According to r2SCAN, WMoN2 in Pmc21 (+1.5% biaxial strain in the (100) plane) has a first-shell Mo bond distance (max.) of 2.271 Å and a strain perpendicular to the (100) plane of -0.833 %.